Calculated properties

At the rev-vdW-DF2 level, C54 titanium digermanide shows a density of states N(E) averaged over approximately EF ± 0.2 eV of 0.373 states/eV per atom.